Simulation summary

formula	symmetry	method	remark	mixing enthalpy with respect to Pm3̄m K₃OI and Pm3̄m Cs₃OI [meV atom⁻¹]
Cs2 I1 K1 O1	P4/mmm, no. 123	TM	doubtful: the cell and its end members may not have kept one structure	17.19